r2SCAN meta-GGA run on Ca₃IrO₆ in P2₁/c finished: shear modulus = 62 GPa, Young's modulus = 160 GPa
r2SCAN+U run on Hg2NiTeO6 in R-3 finished: shear modulus = 64 GPa, Young's modulus = 168 GPa
r2SCAN meta-GGA run on InAl₇N₈ in Cm finished: shear modulus = 117 GPa, Young's modulus = 293 GPa
r2SCAN+U run on CaLaMnTaO₆ in Pc finished: shear modulus = 66.3 GPa, Young's modulus = 174 GPa
r2SCAN meta-GGA run on MgHf₃N₄ in Pm-3m finished: shear modulus = 191 GPa, Young's modulus = 460 GPa
r2SCAN+rVV10 run on Nb₂NiAl₃ in R-3m finished: shear modulus = 122 GPa, Young's modulus = 296 GPa
r2SCAN meta-GGA run on Y₃PdAl₃Si₂ in P-62m finished: shear modulus = 65 GPa, Young's modulus = 161 GPa
r2SCAN meta-GGA run on Y₃Pd₆Zn₂ in Im-3m finished: shear modulus = 43 GPa, Young's modulus = 113 GPa
r2SCAN meta-GGA run on Al₃CrO₆ in R3 finished: shear modulus = 152 GPa, Young's modulus = 379 GPa
r2SCAN meta-GGA run on W3Al in Pm-3n finished: shear modulus = 155 GPa, Young's modulus = 389 GPa
r2SCAN meta-GGA run on Cu₃Au₁₃ in Amm2 finished: shear modulus = 24 GPa, Young's modulus = 69 GPa
r2SCAN+rVV10 run on BaLaCuSe₃ in Pnma finished: shear modulus = 25 GPa, Young's modulus = 64 GPa